Calculated properties

compound	space group	case	method	remark	Voronoi spin population of the atom [electrons]
o-hafnium oxide	Pca2$_1$, no. 29	Ta at the Hf position adjacent to C at the O position, charge 0, spin 1/2, on the O site with 3 Hf at a mean 2.10 Å, about C1 symmetry, nucleus: Ta with 1 C at 1.96 Å and 6 O at 2.04 to 2.25 Å, part of the defect, 1.96 Å from the atom with the most spin	DD-PBE0 on HSE06 geometries	this charge is never the stable one; the electron may be partly the host's own	0.077
4H-SiC	P63mc	Mg on Si's site next to interstitial F, 4H polytype, charge +1, spin 1, on the quasi-cubic site of Si, about Cs symmetry, nucleus: C with 3 Si at 1.85 to 1.87 Å and 1 Mg at 2.12 Å, with the most spin, mean of 2 alike	r²SCAN on HSE06 geometries	-	0.530